Computed values

| compound | symmetry | system | theory | remark | result |
|---|---|---|---|---|---|
| Sc2NiAl | - | (110) film, about 9 Å thick, with In for the outermost Al | PBEsol | - | N(E) within ~0.2 eV of E_F 0.801 states/eV per atom |
| V2IrTe6 | C2/m | - | HSEsol | - | net magnetic moment μ 0.41 Bohr magnetons per atom |
| rock-salt InN | Fm-3m | substitutional Br on the N site, 1 of 16 replaced | PBEsol+D3 | doubtful: it includes the strain energy of another functional's geometry | energy of substitution 2.46 eV |
| MgPt5Ag2 | I4/mmm | (100) surface, 3.9 Å film | HSE06 | doubtful: it includes the strain energy of another functional's geometry | surface energy γ 1.69 J m-2 |